First-principles data

r2SCAN+SOC predicts that a neutral lanthanum vacancy (14-fold site) in lanthanum platinum copper germanide La<sub>3</sub>Pt<sub>2</sub>Cu<sub>2</sub>Ge<sub>4</sub> (space group Immm) (33-atom host supercell) has a near-Fermi-level density of states (DOS, window half-width ≈ 0.4 eV) of 0.575 states/eV per atom. PBEsol predicts that HfW3C4 (space group P-1) has a near-Fermi-level density of states (DOS, window half-width ≈ 0.4 eV) of 0.354 states/eV per atom. LDA gives a neutral manganese vacancy in Mg-Mn-Ni compound Mg<sub>2</sub>MnNi<sub>3</sub> (space group P6<sub>3</sub>/mmc) (36-atom host supercell) a near-Fermi-level density of states (DOS, window half-width ≈ 0.4 eV) of 0.774 states/eV per atom, a near-E<sub>F</sub> spin polarization of 1.98 %, a M<sub>tot</sub> per cell of 19.18 μ_B and a maximum local spin moment of 3.384 μ_B. HISS predicts that a tungsten substitutional on molybdenum (site 2 of 4) in V-Mo compound VMo<sub>7</sub> (space group P4/mmm) (sublattice concentration 1/28) has a near-Fermi-level density of states (DOS, window half-width ≈ 0.4 eV) of 0.371 states/eV per atom. PBEsol gives CaAu5Ga2 (space group Immm) a near-Fermi-level density of states (DOS, window half-width ≈ 0.4 eV) of 0.377 states/eV per atom. PBEsol gives a neutral palladium vacancy (site 4 of 4) in Ta-Pd-Zn compound TaPd<sub>9</sub>Zn<sub>2</sub> (space group P4/mmm) (48-atom host supercell) a near-Fermi-level density of states (DOS, window half-width ≈ 0.4 eV) of 0.702 states/eV per atom. r2SCAN gives a neutral lanthanum vacancy in lanthanum zirconium germanide LaZrGe (space group I4/mmm) (30-atom host supercell) a near-Fermi-level density of states (DOS, window half-width ≈ 0.4 eV) of 1.067 states/eV per atom. OFR2 gives La2Rh4AlGe3 (space group P-4m2) a near-Fermi-level density of states (DOS, window half-width ≈ 0.4 eV) of 0.638 states/eV per atom. r2SCAN+rVV10 gives the Mn-Pt-Ag compound MnPt<sub>2</sub>Ag (space group P4/mmm) a near-Fermi-level density of states (DOS, window half-width ≈ 0.4 eV) of 0.475 states/eV per atom and a maximum local spin moment of 4.080 μ_B. OFR2 gives a tellurium substitutional on selenium (site 1 of 3) in TaW<sub>3</sub>S<sub>2</sub>Se<sub>6</sub> (space group Pmm2) (sublattice concentration 1/12) a near-Fermi-level density of states (DOS, window half-width ≈ 0.4 eV) of 0.343 states/eV per atom. LAK predicts that a neutral Pd-on-Al antisite in Mg5PdAl (space group P4/mmm) (56-atom cell) has a near-Fermi-level density of states (DOS, window half-width ≈ 0.4 eV) of 0.336 states/eV per atom. rev-vdW-DF2 predicts that 1T-TiSe<sub>2</sub> has a near-Fermi-level density of states (DOS, window half-width ≈ 0.4 eV) of 0.344 states/eV per atom.